r2SCAN+rVV10 run on PuCrO6 in C2, #5 finished: in-plane hole effective mass m*h,∥ = 14 m0, density of states effective mass of holes = 12 m0, effective valence band density of states (300 K) = 1e+21 cm⁻³, ΔE to next VB (same spin) = 0.00 eV, energy separation between the spin-up and spin-down valence-band maxima = 0.35 eV
r2SCAN run on Mg2La3Sb3O14 in R-3m, #166 finished: Sb quadrupolar coupling constant CQ (absolute value) = 209 MHz, highest nuclear quadrupole resonance frequency of antimony = 62.6 MHz